First-principles data

| crystal | symmetry | case | theory | result |
|---|---|---|---|---|
| BaRbF$_3$ | R3c | - | PET-MAD-S 1.6 (machine-learned potential) | elastic constant C44 12.76 GPa; Poisson's ratio (Hill average) 0.341; longitudinal speed of sound in a polycrystal 3.346 km/s; transverse speed of sound in a polycrystal 1.643 km/s; elastic Debye temperature 191.8 K |
| PbGeO$_4$ | I4$_1$md | - | r2SCAN+rVV10 | hole mass (harmonic mean over directions) 1.493 m_e |
| Fr2WOCl5 | I4mm | at 4 GPa | PBEsol | lowest optical phonon at the zone centre (negative if imaginary) 42.22 cm⁻¹ |
| LaPtGe2Al | I4mm | - | PBEsol | computed band gap 0.0 eV |
| InCuBeSe$_3$ | Cm | - | MVS | mean electron effective mass 0.19 electron masses |
| Mg$_3$HgS$_2$Te$_2$ | R3m | - | PBEsol | lowest optical phonon at the zone centre (negative if imaginary) 21.02 cm⁻¹ |
| Ni$_3$Pt$_6$NbSc$_2$ | C2/m | - | r2SCAN | formation energy -0.9 eV per atom |
| Cd3S2Te | Imm2 | - | PBEsol | formation energy -0.5 eV per atom |